## C [Fd3̄m, No. 227], substitutional Be (BeC), charge +1, spin 3/2, about Td symmetry, nucleus: C with 3 C at 1.51 Å and 1 Be at 1.70 Å, 1.7 Å from the atom with the most spin, mean of 4 alike
HSE06 results
A_iso(¹³C): 16.2 MHz
dipolar ¹³C hyperfine coupling constant T (A∥ = a_iso + 2T): 12.0 MHz
Voronoi spin population of the atom: 0.292 electrons
s-orbital spin population in the atom's PAW sphere: 0.013 electrons
p-orbital spin population in the atom's PAW sphere: 0.200 electrons